First-principles data

[ωB97X-D3(BJ)] reactant complex of the gas-phase silylation Ru(Me-amd)2(CO)2 + SiH2Cl2 → Ru(Me-amd)(SiHCl2)(CO)2 + HMe-amd, singlet; HMe-amd: N,N'-dimethylacetamidine, Me-amd: N,N'-dimethylacetamidinate: d(Ru–N) for the bond broken by the reaction = 2.09 Å, bond order (Mayer) of the Ru–N bond broken on going from reactants to products = 0.83, d(H–Si) for the bond broken by the reaction = 1.47 Å, bond order (Mayer) of the H–Si bond broken on going from reactants to products = 0.91, Ru-Si internuclear distance for the bond formed in going from reactants to products = 3.67 Å, Ru-Si Mayer bond order (bond formed by the reaction) = 0.00